Calculated properties

The initial uptake of RuO4 after the inhibitor 3-hexyne (100 Pa; a full layer wherever it stays) on bare Cu(111) surface versus a methylated amorphous SiO$_2$ surface used to model SiOCH, with 2.8 Si-CH$_3$ and 1.4 OH per nm² (precursor gas at 10 Pa) was studied in transition-state theory on optB88-vdW//r2SCAN+rVV10 (no better than guessing on published processes) (remark: r2SCAN+rVV10 missed its lab check on sticking probabilities; first steps on ideal surfaces, not a film's selectivity; one patch of a glass that a learned potential made; the slab may have a lower form; this approach missed its lab check on selectivity; uptake on Cu(111) may be too high; uptake on SiOCH may be too low), where its log10 of the uptake rate ratio of Cu(111) to SiOCH at 150 °C equals 12.0, its log10 of the uptake rate ratio of Cu(111) to SiOCH at 250 °C equals 10.5 and its log10 of the uptake rate ratio of Cu(111) to SiOCH at 350 °C equals 9.5.